Simulation summary

According to DFT (r2SCAN), an O atom (bonded to 3 In and 1 Zn; 3.52 Å from the defect) at an O vacancy (charge +2; the missing O was bonded to 1 In and 2 Ga; nearest metals Ga at 1.9 Å, Ga at 2.2 Å, In at 2.3 Å, Zn at 2.8 Å and Zn at 2.9 Å) in non-crystalline InGaZnO<sub>4</sub> (remark: not checked against measurements; a learned potential made the glass; without the cell's charged background, about 0.2 eV higher per unit of positive charge; with the core hole its sign may differ) has an initial-state O 1s binding-energy shift (relative to its element's mean in the defect-free film) of -0.06 eV and an initial-state O 1s binding-energy shift (relative to the same atom without the defect) of 0.21 eV.
According to PBEsol on HSE06 geometries, a complex of a F-for-O substitution and an As-for-Si substitution (F<sub>O</sub>–As<sub>Si</sub>) in alpha-quartz silicon dioxide (P3<sub>2</sub>21) (charge -1, spin 1/2, about C1 symmetry, nucleus: O with 2 Si at 1.61 Å, 3.53 Å from the atom with the most spin) (remark: this charge is never the stable one) has an isotropic ¹⁷O hyperfine coupling a of -6.42 MHz, an axial ¹⁷O hyperfine coupling b (A∥ = a + 2b) of -1.25 MHz, a quadrupole coupling eQVzz/h of ¹⁷O of -5.30 MHz and a net spin on the atom (in its Voronoi cell) of 0.018 electrons.